Within ωB97M-V//r²SCAN+rVV10, the etch step *HfBr + HBr(g) → *HfBr-Br + H (on 1 O) (HBr splitting its H-Br bond; once the site has reacted with 1 HBr) on bare a-HfO2 (in-plane supercell area: 1.19 nm2) (remark: not checked against measurements; one patch of a glass that a learned potential made; the product is barely a minimum) is found to have a ΔE_rxn (separated reactants → product) of 0.15 eV.
The etch step *Ti + *OH + HF(g) → *Ti-F + H2O(g) (HF turning OH into H2O, with its F going to Ti) on hydroxylated tetragonal SrTiO3(001), SrO-terminated, with 3.3 OH bridging two Sr and 3.3 lattice OH per nm² (in-plane supercell area: 1.21 nm2) was studied in HSE06-D3(BJ)//r²SCAN+rVV10 (remark: not checked against measurements; the surface is metastable, as it has a lower form), where its reaction energy ΔE = E(separated products) − E(separated reactants) equals -0.22 eV.
CH3CH2I(ads) → CH3CHI(ads) + H(ads) on Rh(111) at a Cl precoverage of 6.0 nm⁻² (periodic surface cell of 1.01 square nanometres) was studied in rev-vdW-DF2 (remark: not checked against measurements), where its ΔEr (each adsorbed species calculated separately) equals 0.30 eV.
Within optB88-vdW//rev-vdW-DF2, the reaction Ta((CH3)3CN)(N(CH3)2)N* → Ta((CH3)3CN)N* + N(CH3)2* on N-terminated ε-TaN(10-11) (remark: this method puts whole depositions too far uphill) is found to have a ΔEr (each adsorbed species calculated separately) of 0.08 eV.
Within rev-vdW-DF2//r²SCAN+rVV10, the etch step (*As)2(*AsH)InBr → the surface without it + InBr(g) (InBr leaving; once the site has reacted with 1 HBr) on (110)-oriented InAs with a clean surface (in-plane supercell area: 1.57 nm2) (remark: not checked against measurements) is found to have a ΔE_rxn (to separated products) of 1.94 eV.
The reaction Si-O + HCl → Si-Cl + H-O of one molecule with one Si-O bond in amorphous-phase La2Si2O7 (representative scissile bond of 1.66 Å, attacked Si center 4-fold coordinated by O, departing O 2-fold by Si with a bond angle of 118°) was studied in r²SCAN on r²SCAN+rVV10 geometries (remark: the same calculation in r2SCAN+rVV10 missed its lab check on reaction energies; a learned potential made the glass; other bonds change too; the search is unsure in glasses with a metal; the molecule splits at another bond first), where its ΔE_rxn (vs. free molecule + empty glass, negative = favourable) equals 1.63 eV.
Within rev-vdW-DF2, the reaction SiH2I2* → SiH2I* + I* on Si-terminated TaSi2(10-12) precovered with 7.9 CH3 per nm² (periodic surface cell of 1.53 square nanometres) (remark: not checked against measurements; the surface itself rearranges; an adsorbed state may be short-lived; it may split as it lands; the layer rearranges into a higher form than its reference, and a lower one may exist; the layer has a lower arrangement that the search missed) is found to have a ΔEr (each adsorbed species calculated separately) of -0.59 eV.
the reaction Ru(PhEt)(chd)* + O* → Ru(chd)* + cyclo[C(CH2CH3)CH(O)CHCHCHCH]* on Ru(10-11) (PhEt: ethylbenzene, chd: 1,3-cyclohexadiene) was studied in RPBE//rev-vdW-DF2 (remark: this method puts whole depositions too far uphill; an adsorbed state has a lower form, perhaps behind a barrier; an adsorbate's ring lies on the surface, and has nearly left its metal), where its ΔEr (each adsorbed species calculated separately) equals -0.81 eV.
Within RPBE//r²SCAN+rVV10, the reaction SiH3(NiPr2) → SiH3* + NiPr2* (dissociative adsorption) on bare Si(100)-p(2×2) with buckled dimers (computational cell spanning 1.18 nm^2) (remark: not checked against measurements; the path was followed in a higher electronic state) is found to have a product energy relative to the isolated reactants of -0.74 eV.
The etch step (*Ge)(*GeH)(*Si)SiH + F2(g) → (*Ge)(*GeH)SiHF + *SiF (F2 breaking the Si-Si back bond) on Si0.5Ge0.5(100)-(2×1), with one H on each dimer atom (at the Si that starts bonded to H at 1.49, Si at 2.36, Ge at 2.40 and Ge at 2.45 Å, whose 2.36 Å bond breaks, 1.22 nm² cell) was studied in rev-vdW-DF2//r²SCAN+rVV10 (remark: not checked against measurements; one random arrangement of the alloy), where its ΔE (separated reactants → product) equals -6.71 eV.
Within RPBE//rev-vdW-DF2, the dissociation of adsorbed SiFN(CH3)2 into adsorbed SiN(CH3)2 and F on the Si/Ti-terminated Ti5Si3(0001) surface (remark: not checked against measurements; the program warned about an electronic state) is found to have a ΔEr (each adsorbed species calculated separately) of -0.54 eV.
Within r²SCAN+rVV10//rev-vdW-DF2, the reaction AlCpI* → AlI* + (Cp)* on Al/Cu-terminated θ-CuAl2(101) (remark: this method puts whole depositions too far uphill) is found to have a ΔEr (each adsorbed species calculated separately) of -0.07 eV.
Within r²SCAN+rVV10, the reaction O-BEt2* + O3 → O-BEt(OOOEt)* (oxidant's insertion; following O-H* + BEt3 → O-BEt2* + C2H6; the grafted B is bonded to one O of the surface) on alpha-cristobalite SiO2 (101) surface, single silanol coverage 4.9 /nm² (1.63 nm² simulation cell) (remark: not checked against measurements) is found to have a reaction energy ΔE, separated reactants → product of -3.66 eV.
Within rev-vdW-DF2, the reaction between adsorbed H2O and one oxygen adatom to yield 2 surface-bound OH species on the Al/Ru-terminated (110) face of RuAl (remark: not checked against measurements) is found to have a ΔEr (each adsorbed species calculated separately) of -0.30 eV.
the reaction CH3CHCH2N(CH3)CH3* → CH3CHCHN(CH3)CH3* + H* on Al-terminated Ni2Al3(10-11) was studied in rev-vdW-DF2 (remark: not checked against measurements), where its ΔEr (each adsorbed species calculated separately) equals -0.09 eV.
The ligand transfer F* + Hhfac → hfac* + HF, which hands hfac to a top Zr atom (originally bonded to 6 F) on amorphous ZrF4 model (in-plane supercell area: 1.39 nm2) was studied in ωB97M-V//r²SCAN+rVV10 (remark: not checked against measurements; one site of one small amorphous model; other bonds change too), where its reaction energy ΔE = E(separated products) − E(separated reactants) equals -0.02 eV and its desorption energy of the gaseous reaction product equals 0.71 eV.
Within optB88-vdW//rev-vdW-DF2, the reaction Al(acac)Cl2* → Al(acac)Cl* + Cl* on Al/Cu-terminated η2-CuAl(001) (axes b < c < a) (acac: acetylacetonate) (remark: this method puts whole depositions too far uphill) is found to have a ΔEr (each adsorbed species calculated separately) of -0.27 eV.
Within RPBE//rev-vdW-DF2, the surface dissociation step NHNH(ad) → 2 NH(ad) on platinum(111) (remark: not checked against measurements) is found to have a ΔEr (each adsorbed species calculated separately) of -1.08 eV.
Within RPBE//r²SCAN+rVV10, the etch step (*Ge)2GeF2 + F2(g) → (*Ge)GeF3 + *GeF (F2 breaking the Ge-Ge back bond; once the site has reacted with 1 HF) on Ge(111), with one H on each top Ge atom (1.25 nm² cell) (remark: not checked against measurements; a ligand bridges two atoms, which the equation doesn't show; other bonds change too) is found to have a ΔE (separated reactants → product) of -4.29 eV.
the reaction Ni(acac)2* → Ni(acac)* + acac* on Al-terminated NiAl(100) (acac: acetylacetonate) was studied in rev-vdW-DF2 (remark: this method puts whole depositions too far uphill), where its ΔEr (each adsorbed species calculated separately) equals -0.80 eV.
Within r²SCAN+rVV10//rev-vdW-DF2, the reaction [CH3][N]1[SiH]2[N]([CH3])[C]12[CH3]* → [CH3][N]1[Si]2[N]([CH3])[C]12[CH3]* + H* on Co(0001) (remark: not checked against measurements) is found to have a ΔEr (each adsorbed species calculated separately) of -0.23 eV.
the dissociation of adsorbed CH2C(C)NCCHN into adsorbed CHC(C)NCCHN and H on the Co/Si-terminated CoSi2(110) surface was studied in r²SCAN+rVV10//rev-vdW-DF2 (remark: not checked against measurements), where its ΔEr (each adsorbed species calculated separately) equals 0.18 eV.
the reaction Si2H6* → 2 SiH3* on Si-terminated MnP-type RhSi(011) (axes b < a < c) precovered with 4.4 PF3 per nm² (periodic surface cell of 1.58 square nanometres) was studied in RPBE//rev-vdW-DF2 (remark: not checked against measurements; an adsorbed state may be short-lived), where its ΔEr (each adsorbed species calculated separately) equals 0.61 eV.
the reaction NH3* → NH2* + H* on Ir(211) precovered with 1.6 (EtCp) per nm² (1.82 nm² cell) was studied in rev-vdW-DF2 (remark: not checked against measurements), where its ΔEr (each adsorbed species calculated separately) equals -0.75 eV.